First-principles data

Formula, Symmetry, System, Functional, Remark, Calculated width of the largest electronic gap close to E_F [eV], Calculated energy gap between occupied and unoccupied states [eV]
In4PAsSb2, P-4m2, "neutral As-on-P antisite, 32-atom cell", hybrid DFT (HSE06), -, 0.209, 0.209
Sn2O3, C2/m, "neutral Sn vacancy (3-fold site), 30-atom cell", HSE06+D3(BJ), -, 1.367, 0.000
SiC2N4, Pn-3m, -, PBE0, "doubtful: the step to a band edge, which was taken from another method's bands, may not hold here", 6.170, 6.170
thortveitite-type Y2Si2O7, -, "La substitutional on Y (LaY), 1/6 substitution", DD-RSH-CAM, -, 8.682, 8.682
monoclinic CSiO4, "P21, #4", "neutral O monovacancy (VO) (site 3 of 4), periodic cell with 24 atoms", DFT (r2SCAN), -, 6.040, 6.040
cubic RbMgCl3, -, "Sb substitutional on Mg (SbMg), 1/7 substitution", PBEsol+D3, -, 3.162, 0.000
cubic Ba2TiSnO6, "Fm-3m, #225", "Se substitutional on O (SeO), 1/24 substitution", r²SCAN+D3(BJ), -, 2.638, 2.638
trigonal YScCu2O4, "P-3m1, #164", "S substitutional on O (SO) (site 2 of 2), 1/16 substitution", hybrid DFT (HSE06), -, 3.572, 3.572
Ca2MgO3, P-3m1, -, GW (G0W0 from r²SCAN), -, 6.497, 6.497
NaAlP2Se6, -, "As substitutional on P (AsP) in a sheet, As doping level: 25%", HISS, -, 3.449, 3.449
trigonal Hf3Zr2SSe9, "P3m1, #156", "neutral antisite Zr on the Hf sublattice (ZrHf) (site 1 of 3), periodic cell with 45 atoms", HSE06+D3(BJ), -, 1.026, 1.026
triclinic Bi2Sb4Se4Te5, "P1, #1", "Pb substitutional on Sb (PbSb) (site 3 of 4), 1/8 substitution", TASK, -, 0.492, 0.000
tetragonal Cs2PtF4Cl2, "I4/mmm, #139", "K substitutional on Cs (KCs), 1/8 substitution", hybrid DFT (HSE06), -, 3.511, 3.511
tetragonal Cd4S3Te, "P-4m2, #115", "neutral Te monovacancy (VTe), periodic cell with 32 atoms", hybrid DFT (HSE06), -, 1.579, 1.579
monoclinic ScGa3Al3N7, "Cm, #8", "S substitutional on N (SN) (site 3 of 7), 1/21 substitution", DFT (PBEsol), "doubtful: the moment doesn't fit the electron count, so bands are partly filled on this k-mesh", 2.313, 0.000
trigonal ZrSn3S7Se, "P3m1, #156", -, r²SCAN+D3(BJ), -, 0.985, 0.985